Computed values

According to TASK, (W_Ga + H) near the a-SiO2/a-InGaZnO4 interface (model 2) (2.5 angstroms inside the InGaZnO4 (amorphous) from interface 1) (remark: one site in one model; the glass itself may hold the carrier; the passivant doesn't stay bonded at the defect; includes a wider rearrangement of the stack; an unsure charge correction; its depth differs with its charge; the same calculation in HSE06 missed its lab check) has a transition level above valence band of amorphous InGaZnO4 (+4/+2) of 2.17 eV.